Computed values

a-InGaZnO4 at a low density of 4.75 g/cm³, O atom (bonded to 2 In, 1 Ga and 1 Zn at 1.85 to 2.37 Å), defect-free, melt-quenched sample 5; LAK on r2SCAN geometries (remark: such values missed their lab check; a learned potential made the glass); oxygen-17 quadrupolar coupling C_Q: -2.01 MHz
alpha-Al2O3 (R-3c), C on Al's site next to F on O's site, charge +2, C1 symmetry, atom: the defect's F, with 3 Al as neighbours; r2SCAN; largest principal self-force constant with all other atoms frozen: 15.4 eV/Å²; second-largest eigenvalue of the single-atom Hessian (all other atoms frozen): 9.39 eV/Å²; on-site force constant along the softest direction (all other atoms fixed): 6.59 eV/Å²
pristine Mo(110), reaction C5H13O2Si* → C3H7* + C2H6O2Si* at a full inhibitor layer of trimethoxy(propyl)silane (bound by Si(nPr)(OMe)3 → SiC5H13O2* + CH2O* + ½ H2; 2.0 per nm²), supercell area of 1.54 nm²; rev-vdW-DF2//r2SCAN+rVV10 (remark: r2SCAN+rVV10 missed its lab check on layers' densities and losses; other bonds change too; the products may lie far above their lowest places); ΔE_rxn to the adsorbed products: 0.32 eV
Si0.5Ge0.5(100)-(2×1) with the dangling bond of each dimer atom saturated by one H, reaction Ru(tmm)(CO)3 → Ru(tmm)(CO)2* + CO (Ru(tmm)(CO)3 = tricarbonyl(trimethylenemethane)ruthenium), supercell area of 1.22 nm²; optB88-vdW//r2SCAN+rVV10 (remark: r2SCAN+rVV10 missed its lab check on barriers; one random arrangement of the alloy); Ea from the adsorbed state: 1.60 eV; saddle-point energy relative to the isolated reactants: 1.05 eV
amorphous In-Ga-Zn oxide (In:Ga:Zn = 1:1:4), O atom (bonded to 2 In and 2 Zn; 2.77 Å from the defect) at an O vacancy (charge 0; the missing O was bonded to 1 In, 1 Ga and 1 Zn; nearest metals Ga at 1.4 Å, In at 1.8 Å, Zn at 2.5 Å, In at 3.5 Å and In at 3.5 Å); HSE06 on r2SCAN geometries (remark: such values missed their lab check; a learned potential made the glass); oxygen-17 quadrupolar coupling C_Q: 3.29 MHz
HfZrO4 (Pc), N on O's site next to a vacancy of O, polar orthorhombic phase, Hf and Zr in alternate (001) planes, charge -1, on the O site with 2 Hf at 2.12 to 2.24 Å and 2 Zr at 2.15 to 2.26 Å and the O site with 2 Hf at 2.13 to 2.25 Å and 2 Zr at 2.13 to 2.26 Å, atom: N with 2 Hf at 2.08 to 2.13 Å, 2 Zr at 2.11 to 2.23 Å and 3 O at 2.59 to 2.70 Å, part of the defect; r2SCAN; ground-state q_Bader(N): -1.70 e
pristine TiN(100), bis(tert-butylimido)bis(dimethylamido)molybdenum adsorbed on a full inhibitor layer of pyridine (bound by pyridine → C5H4N* + ½ H2; 4.5 per nm²), supercell area of 1.78 nm²; transition-state theory on optB88-vdW//r2SCAN+rVV10 (remark: not checked against measurements; with estimated vibrations); log10 of the rate coefficient for molecular desorption in s⁻¹ at 150 °C: 9.6; log10 of the rate coefficient for molecular desorption in s⁻¹ at 250 °C: 11.5; log10 of the rate coefficient for molecular desorption in s⁻¹ at 350 °C: 12.8
ZrO2 with the monoclinic P21/c structure, Gd acceptors on 6.25% of the cation sublattice, O-site vacancies (1.56%) providing charge compensation, epitaxial constraint: polar phase (111), biaxial strain +3%, orientation of lowest energy for this phase, 1 SQS, Zr30Gd2O63; r2SCAN (remark: not checked against measurements; 4f levels left out); calculated band gap (counting any defect levels): 4.2 eV
rock-salt magnesium oxide, vacancy–vacancy defect pair (V_O–V_O), charge +1, spin 1/2, about D2h symmetry, nucleus: Mg with 5 O at 2.03 to 2.10 Å, with the most spin, mean of 4 alike; r2SCAN on HSE06 geometries; ²⁵Mg nuclear quadrupole coupling constant: 4.48 MHz; N↑ − N↓ in the atom's Voronoi cell: 0.102 electrons
bare InP(110), etch step HBr(g) → Br (on 1 In) + H (on 1 P) (HBr splitting its H-Br bond, starting over In and P), 1.47 nm² cell; r2SCAN+rVV10 (remark: not checked against measurements; no saddle was found; the barrier from the intact adsorbed state is unknown); ΔE‡ relative to the initial state: 0.00 eV
silicon carbide (P63mc), 1/3[2-1-10](0001) slip, on the shuffle plane; HSE06 on r2SCAN geometries (remark: not checked against measurements); unstable stacking energy, atoms relaxed laterally as well as along the fault normal: 4040 mJ/m²
the reaction Mo(CO)2* → Mo(CO)* + CO* on Si-terminated tetragonal MoSi2(112); r2SCAN+rVV10//rev-vdW-DF2 (remark: the same calculation in rev-vdW-DF2 missed its lab check); activation energy from the adsorbed reactant: 1.60 eV